First-principles data

N adsorbed on clean Mo(211), coverage 12.4 nm⁻² (0.97 nm² cell) was studied in r2SCAN+rVV10 (remark: a rebuilt layer, which a real surface needn't reach; from a provisional projection; r2SCAN+rVV10's magnetism here may be an artefact), where its mean N-Mo ICOHP (added N bonded to 3 Mo) equals -5.41 eV and its mean N-Mo bond order ICOBI (added N bonded to 3 Mo) equals 0.84.